hybrid DFT (HSE06) gives Mo on S's site beside a vacancy of S in the same plane in free-standing monolayer 2H-MoS2 (remark: such sites, shapes and spins missed their lab check) a total magnetic moment (spin only) in charge state +1 of 1 μB. PBE0-D3(BJ)//ωB97X-D3(BJ) gives the gas-phase conversion of WF6 to W(SiH3)F5 via silylation by Si2H6 with release of SiH3F (remark: not checked against measurements) an enthalpy of reaction at 298 K of 44.9 kJ/mol.